Calculated properties

LiGaSnS4 (I-4) | r2SCAN+rVV10 | net magnetic moment μ 0.0 μB per atom
Li2HfO3 (C2/c) | r2SCAN | ΔEf -3.0 eV/atom; vs lab value: formation enthalpy -1774 kJ/mol (monoclinic, 298 K)
Rb2ZnSiTe4 (I-42m) | HSE06 | calculated minimum vertical gap between the valence and conduction bands 2.07 eV
K3TaSe4 (I-43m) | r2SCAN | density 3.92 g cm⁻³ | formation energy ΔEcp relative to the most competing phases 14 meV/atom | crystal binding energy relative to isolated atoms 3.90 eV/atom
NaErMg2 (Fm-3m) | PBEsol (remark: 4f moments left out) | net magnetic moment μ 0.0 μB per atom
Zr2NiN (Cmcm) | r2SCAN | atomic volume 14 Å³ per atom
Sc2Ni2Sn (Immm) | phonons alone in r2SCAN, at 300 K | electron mean free path at 300 K 4.9 nm
Be8B3 (I4/mmm) | r2SCAN | density 1.98 g cm⁻³ | crystal binding energy relative to isolated atoms 4.22 eV/atom | electronic DOS g(EF) 0.171 per eV per atom
Zr3Se4 (P6_3/m) | r2SCAN | ΔEf -1.6 eV/atom
CsH3 (P4/mmm) | HSE06 | calculated Eg 1.8 eV
WMoTe2 (P-6) | r2SCAN+rVV10 | atomic volume 27 Å³ per atom
Na4LiAlS4 (I222) | a calculation of effective masses (r2SCAN on HSE06's structure, without spin-orbit coupling) | average effective mass of holes 2.91 m₀ | electron density-of-states effective mass 0.32 m₀ | electron effective mass in the lightest direction 0.31 m₀ | largest principal value of the conduction-band effective mass tensor 0.37 m₀ | interband spacing to the next-higher band at the electron band edge 0.95 eV | m*_DOS,h 7.78 m₀